Crystal  Space group  Theory  Bulk modulus [GPa]
Ca$_2$Ni$_3$O$_8$ (calcium nickel oxide)  C2/m  r²SCAN+rVV10  151